First-principles data

formula	space group	case	method	remark	lowest resonant phonon-scattering frequency (sharp or broad, from the scattering phase shifts) [THz]
alpha-Ga2O3	R-3c	vacancy on O's site, charge +2	PBEsol (partly with r2SCAN force constants) + T-matrix	not checked against measurements; the defect's scattering is probably a little low; a charged defect's resonance can depend on the cell's size; the change in the bonds probably reaches beyond the atoms calculated; a lower structure may have been missed; this charge state may not be the stable one	3.3